Computed values

Formula; Symmetry; Case; Functional; Remark; Calculated gap between filled and empty levels [eV]
Ti3Ni4Si4; C2/m; Mn substituting for Ti (6-fold site), 1 in 9; r²SCAN; doubtful: the moment doesn't fit the electron count, so bands are partly filled on this k-mesh; 0.000
YbMnSb2; P4/nmm; -; LDA; -; 0.000
C; R-3m, No. 166; germanium at a substitutional site (Ge_C) (site 2 of 2), 1-in-52 replacement; GFN1-xTB (tight binding); -; 0.000
GeSi₁₁; Fmm2, No. 42; indium on the silicon site (In_Si) (site 6 of 8), 1-in-33 replacement; HSE; -; 0.000